Computed values

DFT-HSE06 predicts that ordered Mg0.5Hg0.5S [R-3m, no. 166] has a computed Eg of 2.62 eV.
DFT-HSE06 predicts that Au2CuAg5 [I4/mmm] has a computed Eg of 0.00 eV.
HISS gives the (100) surface of TiPt3 [I4/mmm] (3.9 Å film) a computed Eg of 0.00 eV.
DFT-r2SCAN gives Co3Si2 [C2/m, no. 12] a computed Eg of 0.00 eV.
rVV10 gives NiTaTe2 [Pmna, no. 53] a computed Eg of 0.00 eV.
DFT-HSE06 gives Ag3ScZn8 [P3m1, no. 156] a computed Eg of 0.00 eV.
DFT-r2SCAN gives the (10-11) surface of NiCu2 [P-3m1] (10.2 Å film) a computed Eg of 0.00 eV.
DFT-HSE06 predicts that PtRh2V3 [P4/mmm, no. 123] has a computed Eg of 0.00 eV.
HISS predicts that the (010) Mg3S2Se surface [Immm, no. 71] (t_film = 7.9 Å) has a computed Eg of 3.38 eV.
DFT (LDA) predicts that the (010) O6Ta2V surface [C2/m, no. 12] (t_film = 7.4 Å) has a computed Eg of 0.20 eV.
DFT-HSE06 predicts that Fe2Si8As3P5 [P1] has a computed Eg of 1.80 eV.
DFT-HSE06 gives the (100) surface of Ni4ZnO5 [C2/m] (12.8 Å film) (remark: not the ground state; doubtful) a computed Eg of 0.95 eV.
DFT-HSE06 predicts that In3Bi3Te5Se [Cm] has a computed Eg of 0.53 eV.
HISS+SOC gives the (100) Cu3Pd surface [I4/mmm, no. 139] (t_film = 3.7 Å) a computed Eg of 0.00 eV. When bulk Cu3Pd (Fm-3m) is measured, the band gap is 0 eV (a metal, no gap).
WC gives AlCu2Se2Te [Cmc21, no. 36] a computed Eg of 0.00 eV.
DFT-r2SCAN gives the (110) Cr4Mo3 surface [I4/mmm, no. 139] (t_film = 4.2 Å) a computed Eg of 0.00 eV.
HISS gives the (100) Mg4MnSTe4 surface [I-4, no. 82] (t_film = 9.8 Å) a computed Eg of 2.19 eV.
DFT-r2SCAN predicts that the (10-10) Mn2Rh3Sb surface [P-3m1, no. 164] (t_film = 7.5 Å) has a computed Eg of 0.00 eV.
SG4 predicts that a (100) film of Ti2WB2 (about 9 Å thick (on the ordered crystal's own axes), with Hf for the outermost Ti) has a computed Eg of 0.00 eV.
DFT-HSE06 gives Ir4Zn5 [I4/mmm, no. 139] a computed Eg of 0.00 eV.
DFT-HSE06 gives the (11-20) Al2Ga2LaY surface [P-3m1, no. 164] (t_film = 4.3 Å) a computed Eg of 0.00 eV.
DFT-PBEsol gives the (001) Ge2Sn surface [I41/amd, no. 141] (4.5 Å layer with hydrogen surface passivation) a computed Eg of 2.12 eV.
DFT-r2SCAN gives CaLa2O2 [I4/mmm, no. 139] a computed Eg of 0.00 eV.
HISS predicts that the (010) MoTa5 surface [Cmmm, no. 65] (t_film = 20.8 Å) has a computed Eg of 0.00 eV.
DFT-HSE06 predicts that the (110) GaPd4Y5 surface [P4/mmm, no. 123] (t_film = 9.8 Å) has a computed Eg of 0.00 eV.
HISS gives a free-standing 2D crystal of Ga2In4Se3Te3 [Cm, no. 8] (1 ML) a computed Eg of 2.15 eV.
DFT-PBEsol predicts that the (001) surface of CrAl12 [Im-3] (7.5 Å film) has a computed Eg of 0.00 eV.
HSEsol predicts that the (10-10) surface of Y3NiGa3Si2 [P-62m] (11.8 Å film) has a computed Eg of 0.00 eV.
DFT-HSE06 gives the (110) N2YZr surface [P4/mmm, no. 123] (t_film = 7.0 Å) a computed Eg of 0.00 eV.
DFT-HSE06 predicts that the (100) surface of SrCu2AsSb [P4/nmm] (6.6 Å film) has a computed Eg of 0.00 eV.
DFT-HSE06 predicts that the (10-10) Be3Cd2Se3Te3Zn surface [P31m, no. 157] (t_film = 6.1 Å) has a computed Eg of 2.92 eV.
DFT-HSE06 predicts that the (101) Cu4La5Zn surface [P4/mmm, no. 123] (t_film = 14.1 Å) has a computed Eg of 0.00 eV.